{"formula": "HfZrSe4", "sg": "P21/m, monoclinic", "case": "free-standing 2D crystal, 1 ML", "xc": "PBE+D3(BJ)", "ionisation energy [eV]": 5.48}
{"formula": "cubic GaN", "case": "point defect C_N, substituted fraction x = 1/16", "xc": "SevenNet-0+D3(BJ) (machine-learned potential)", "substitutional energy [eV]": 3.03}
{"formula": "GeSiCSn", "sg": "R3m", "case": "neutral Sn-on-Ge antisite, under -2% of biaxial strain in the (0001) plane (on the ordered crystal's own axes), 28-atom cell", "xc": "DFT (PBE)", "electronic density of states near the Fermi level (within about 0.4 eV) [states/eV per atom]": 0.099}
{"formula": "Sb4SeTe5", "sg": "Cm", "xc": "PET-OMat-S (machine-learned potential)", "lowest Γ-point phonon frequency excluding acoustic modes (imaginary reported as negative) [1/cm]": 38.02}
{"formula": "In4TeSeS2", "sg": "Pm, monoclinic", "xc": "r2SCAN+D3(BJ)", "lattice parameter a [Å]": 6.954, "unit-cell parameter b [Å]": 4.027, "cell length c [Å]": 8.782, "D_calc [g/cm³]": 5.112, "average nearest-neighbor distance ⟨d_NN⟩ [Å]": 2.614, "lattice parameter β (conventional cell) [deg]": 105.4}
{"formula": "GeSiO4", "sg": "P21/c", "case": "(010) surface, 4.3 Å film", "xc": "vdW-DF-cx", "ionisation energy [eV]": 8.78}
{"formula": "MgCdCl4", "case": "neutral point defect V_Mg in a sheet, 24-atom simulation cell, with respect to the elemental phases", "xc": "DFT (PBEsol)", "E_form [eV]": 8.07}
{"formula": "Zn2In2Se3S", "sg": "P4/mmm, tetragonal", "xc": "DFT (PBEsol)", "electronic density of states near the Fermi level (within about 0.4 eV) [states/eV per atom]": 0.216, "Voigt–Reuss–Hill shear modulus [GPa]": 34.08, "Young's modulus (Voigt–Reuss–Hill average) [GPa]": 88.51, "max. Γ phonon freq. (computed cell) [1/cm]": 219.5, "VRH Poisson's ratio": 0.298, "polycrystalline longitudinal elastic wave velocity v_l [km/s]": 4.335}